Calculated properties

Calculations on a (112) slab of NaCdBi (Pnma) with r²SCAN+rVV10 yield a surface energy of 0.47 J/m².
Calculations on a (210) slab of Nb$_4$BeSi (P4/mcc) with DFT (r2SCAN) yield a surface energy of 2.85 J/m².
With DFT (r2SCAN), we obtain for a (10$\bar{1}$) slab of NaHg$_6$InSi$_4$O$_4$F$_{24}$ (C2) a surface energy of 0.40 J/m².
Calculations on a (0001) slab of HgTe (P$\bar{3}$m1) with r²SCAN+rVV10 yield a surface energy of 0.14 J/m².
Calculations on the (10-11) surface of HfN (R-3m) with DFT (r2SCAN) yield a surface energy of 2.22 J/m².
With DFT (r2SCAN), we obtain for a (111) slab of Sr$_3$Sc$_2$O$_6$ (Cmcm) a surface energy of 0.85 J/m².
With r²SCAN+rVV10, we obtain for the (102) surface of C12H8N4S2 (P21/c) a surface energy of 0.12 J/m².
With DFT (r2SCAN), we obtain for a (111) slab of KTlBiF$_6$ (Cmmm) a surface energy of 0.26 J/m².